DFT results

monoclinic Hf3ZrS7Te in Pm, monoclinic / r²SCAN+D3(BJ) (remark: doubtful: the average over energy may be far from the value at the Fermi level itself, and can even change the other way) / average DOS within approximately ±0.4 eV of the Fermi level: 0.119 states/eV per atom
Sr4Cu3Ga in Pmm2, Sn substituting for Cu (site 2 of 3), 1 in 12 / r²SCAN+SOC / average DOS within approximately ±0.4 eV of the Fermi level: 0.624 states/eV per atom
monoclinic SbTe5 in P2/m, monoclinic, P dopant on a Sb site, 1 in 4 / HSE06 (remark: doubtful: the cells may differ in a second way, such as a distortion that only some of them made, so their differences needn't come from the stated change) / average DOS within approximately ±0.4 eV of the Fermi level: 0.248 states/eV per atom
orthorhombic La2Pd3ZnGe4 in C222, orthorhombic, Sn dopant on a Ge site (site 2 of 3), 1 in 12 / PBEsol / average DOS within approximately ±0.4 eV of the Fermi level: 0.419 states/eV per atom
A15 triniobium tin in Pm-3n, cubic / r2SCAN / average DOS within approximately ±0.4 eV of the Fermi level: 1.123 states/eV per atom
hexagonal Ta2RuFe3 in P63/mmc, hexagonal, neutral Ru antisite on the Fe site, 36-atom cell / HSE06 / average DOS within approximately ±0.4 eV of the Fermi level: 0.579 states/eV per atom / spin polarization near EF: 17.74 % / total magnetic moment per cell: 50.57 Bohr magnetons / largest local magnetic moment (spin contribution): 3.160 Bohr magnetons
hexagonal Mg6ZnAl in P-6m2, hexagonal, neutral Al antisite on the Zn site, 48-atom cell / HSE12s / average DOS within approximately ±0.4 eV of the Fermi level: 0.346 states/eV per atom
tetragonal Pd5Au2Al in I4/mmm, tetragonal, neutral Al monovacancy, 32-atom cell / vdW-DF / average DOS within approximately ±0.4 eV of the Fermi level: 0.773 states/eV per atom
V2GaC MAX phase, Hf dopant on a Ga site, 1 in 8 / r²SCAN+SOC / average DOS within approximately ±0.4 eV of the Fermi level: 0.571 states/eV per atom
trigonal FeCoAs in P31m, trigonal, Mn dopant on a Co site, 1 in 9 / EV93 / average DOS within approximately ±0.4 eV of the Fermi level: 0.852 states/eV per atom / spin polarization near EF: -47.08 % / total magnetic moment per cell: 23.92 Bohr magnetons / largest local magnetic moment (spin contribution): 2.610 Bohr magnetons
Ni3Sn-type Ti3In, Zr dopant on a Ti site, 1 in 18 / BEEF-vdW / average DOS within approximately ±0.4 eV of the Fermi level: 1.311 states/eV per atom
tetragonal TiV14W12 in I4/mmm, tetragonal / HISS / average DOS within approximately ±0.4 eV of the Fermi level: 0.838 states/eV per atom
tetragonal Ca4Mg in I4/m, tetragonal / r2SCAN / average DOS within approximately ±0.4 eV of the Fermi level: 1.041 states/eV per atom
BaLaO in P4/nmm / r2SCAN / average DOS within approximately ±0.4 eV of the Fermi level: 1.089 states/eV per atom
paramontroseite vanadium dioxide in Pnma, orthorhombic, H dopant on an O site (site 1 of 2), 1 in 16 / r2SCAN / average DOS within approximately ±0.4 eV of the Fermi level: 0.411 states/eV per atom / spin polarization near EF: 99.95 % / total magnetic moment per cell: 9 Bohr magnetons / largest local magnetic moment (spin contribution): 1.064 Bohr magnetons
tetragonal Ca3Cu2O4Cl2 in I4/mmm, tetragonal, P dopant on an O site, 25% P / LDA / average DOS within approximately ±0.4 eV of the Fermi level: 0.328 states/eV per atom